Computed values

gaseous Ni(OH)(iPr-amd) (name: (N,N'-diisopropylacetamidinato)(hydroxo)nickel) was studied in PBE0-D3(BJ)//ωB97X-D3(BJ) (remark: the singlet is spin-contaminated, so the true gap may differ much), where its E(singlet) − E(triplet) equals 0.37 eV.